DFT results

[HSE06] zinc-blende Si0.5Ge0.5 in F-43m, interstitial Co (Co(i)), an ordered alloy, charge 0, spin 3/2, about Td symmetry, nucleus: Ge with 4 Si at 2.40 to 2.41 Å, 4.86 Å from the atom with the most spin, mean of 4 alike (remark: the isotropic part lacks core polarization): isotropic ⁷³Ge hyperfine coupling a = -9.88 MHz, axial ⁷³Ge hyperfine coupling b (A∥ = a + 2b) = -0.17 MHz
[PBEsol on HSE06 geometries] rutile GeO2, substitutional Mn impurity at the Ge site (MnGe), charge 0, spin 3/2, about D2h symmetry, nucleus: Ge with 6 O at 1.87 to 1.91 Å, 2.87 Å from the atom with the most spin, mean of 2 alike (remark: the isotropic part lacks core polarization): isotropic ⁷³Ge hyperfine coupling a = -7.22 MHz, axial ⁷³Ge hyperfine coupling b (A∥ = a + 2b) = -0.27 MHz
[r2SCAN on HSE06 geometries] Ge, interstitial Co (Co(i)), at the measured lattice, charge +1, spin 1, about Td symmetry, nucleus: Ge with 4 Ge at 2.45 Å, 4.69 Å from the atom with the most spin, mean of 12 alike (remark: the isotropic part lacks core polarization): isotropic ⁷³Ge hyperfine coupling a = -2.09 MHz, axial ⁷³Ge hyperfine coupling b (A∥ = a + 2b) = -0.24 MHz
[DD-PBE0 on HSE06 geometries] α-Al2O3 in R-3c, Ge on Al's site next to a vacancy of Al, charge -1, spin 1/2, about C1 symmetry, nucleus: Ge with 6 O at 1.84 to 1.95 Å, part of the defect, 7.94 Å from the atom with the most spin (remark: the isotropic part lacks core polarization): isotropic ⁷³Ge hyperfine coupling a = 0.11 MHz, axial ⁷³Ge hyperfine coupling b (A∥ = a + 2b) = -0.02 MHz
[HSE06] hexagonal La2O3 in P-3m1, Ge on La's site next to interstitial O, charge +2, spin 1/2, about C1 symmetry, nucleus: Ge with 4 O at 1.76 to 1.81 Å, part of the defect, 2.79 Å from the atom with the most spin (remark: the isotropic part lacks core polarization): isotropic ⁷³Ge hyperfine coupling a = 1.56 MHz, axial ⁷³Ge hyperfine coupling b (A∥ = a + 2b) = -0.03 MHz